WRuIr2O8 (Cmm2) (+3% uniaxial strain along [100], other dimensions held) was studied in SCAN, where its near-Fermi-level density of states (DOS, window half-width ≈ 0.4 eV) equals 0.466 states/eV per atom.